Computed values

CuI on η2-CuAl(001) with mixed Al/Cu termination (cell axes ordered b < c < a) by detailed balance with unit sticking on RPBE//rev-vdW-DF2 (remark: the same calculation in rev-vdW-DF2 missed its lab check on binding energies) -> desorption rate constant at 200 °C, log10(k/s⁻¹) -10.8, desorption rate constant at 300 °C, log10(k/s⁻¹) -6.1, desorption rate constant at 400 °C, log10(k/s⁻¹) -2.9
ring-closed CH(CH₂CH₃)CH₂CH₂CH₂CH₂ adsorbed on the aluminum-terminated (101̄1) face of Ni₂Al₃ by detailed balance with unit sticking on r²SCAN+rVV10//rev-vdW-DF2 (remark: the same calculation in rev-vdW-DF2 missed its lab check on binding energies) -> desorption rate constant at 200 °C, log10(k/s⁻¹) 10.8, desorption rate constant at 300 °C, log10(k/s⁻¹) 11.8, desorption rate constant at 400 °C, log10(k/s⁻¹) 12.4
surface fragment Al(Me-amd)(C₂H₅)₂ on the Al/Co-terminated (110) face of CoAl, Me-amd: N,N'-dimethylacetamidinate by detailed balance with unit sticking on r²SCAN+rVV10//rev-vdW-DF2 (remark: the same calculation in rev-vdW-DF2 missed its lab check on binding energies; the slab's lower magnetic state isn't used) -> desorption rate constant at 200 °C, log10(k/s⁻¹) -2.0, desorption rate constant at 300 °C, log10(k/s⁻¹) 2.0
MoH2Cp2 adsorbed on Mo(111) by detailed balance with unit sticking on r²SCAN+rVV10//rev-vdW-DF2 (remark: the same calculation in rev-vdW-DF2 missed its lab check on binding energies; an adsorbate's ring lies on the surface, and has nearly left its metal; some starts fell apart, so it may be short-lived) -> desorption rate constant at 200 °C, log10(k/s⁻¹) -44.9, desorption rate constant at 300 °C, log10(k/s⁻¹) -34.0, desorption rate constant at 400 °C, log10(k/s⁻¹) -26.3